Formula & Symmetry & System & Theory & Result & experiment \\
\hline
Pd3Cu13 & Amm2 & (100) surface & r2SCAN & surface energy 1.7 J/m2 & - \\
Cu2Ni3Se8 & R-3m & - & Meep, on r2SCAN & polarization extinction ratio (PER) of the wire grid at 193 nm 30.6 dB; WGP transmission T (λ = 193 nm) 29 % & - \\
CoNiO$_{12}$V$_{4}$ & P1 & - & r2SCAN+U & shear modulus of elasticity 58 GPa; Young's modulus 147 GPa & - \\
C15 LaRh$_{2}$ & - & - & r2SCAN & ρ 10.19 g/cm³; decomposition energy (negative if stable) -91 meV atom⁻¹; DOS(E$_{F}$) 0.41 per eV per atom & - \\
Y2ScN3 & P-3m1 & temperature: 300, bands: hse06, carriers: electrons, doping: 19 & AMSET (r2SCAN's bands fitted to HSE06's, without spin-orbit coupling) & S (AMSET, n$_{e}$ = 10¹⁹ cm⁻³, T = 300 K) -192 μV K⁻¹; AMSET-calculated power factor (PF) at 300 K, maximised over electron concentration 39.4 μW/(cm K²); maximum n-type power factor along the best axis at 300 K (AMSET) 40.3 μW/(cm K²); AMSET n-type PF_best/PF_worst at 300 K and the optimal doping for the best axis 1.0; ZT at optimal n-type doping (T = 300 K, assumed κ$_{L}$) 0.90 & - \\
CsAg6Cl12 & R-3 & - & r2SCAN+rVV10 & ΔH$_{f}$ -0.8 eV per atom & - \\
ZrCuSiAs-type AsLaOZn & - & temperature: 300 & r2SCAN & r2SCAN BTE lattice thermal conductivity along c at 300 K 3.18 W m⁻¹ K⁻¹; lattice thermal conductivity enhancement on isotopic purification at 300 K (r2SCAN) 0.74 % & - \\
Nb$_{2}$SiTe$_{4}$ & P-1 & - & perturbation theory (r2SCAN) & high-frequency dielectric constant used as input to AMSET 16.9 & - \\
RhScSi$_{2}$ & Pnma & (211) surface plane & r2SCAN & electron work function 4.2 eV & - \\
O$_{3}$SZn$_{4}$ & I-42m & - & MPB, on r2SCAN with the gap of HSE06 & minimum center-to-center spacing of two waveguides at a wavelength of 1310 nm 1887 nm & - \\
Ga$_{4}$GeSb$_{2}$Te & I-42m & - & Boltzmann equation in r2SCAN+rVV10 & fraction of the phonon thermal conductivity carried by interband tunneling at 300 K (r2SCAN BTE) 0.77 %; anisotropy factor κ$_{lat}$(max)/κ$_{lat}$(min) at T = 300 K from the BTE with the r2SCAN meta-GGA 1.14; minimum over directions of the lattice thermal conductivity κ$_{l}$ at 300 K from r2SCAN Boltzmann transport 12.35 W m⁻¹ K⁻¹; average relative linewidth ⟨Γ/ω⟩ at 300 K from the r2SCAN phonon Boltzmann equation 0.76 %; mean phonon thermal conductivity κ$_{ph}$ at 300 K calculated using r2SCAN with van der Waals corrections 13.47 W m⁻¹ K⁻¹ & - \\
Fe$_{4}$MnO$_{8}$Zn & F-43m & - & r2SCAN & magnetic moment 1.1 μ_B/atom & Mn0.5Zn0.5Fe2O4 (alloy, spinel, Fd-3m): saturation moment per atom = 1 μB \\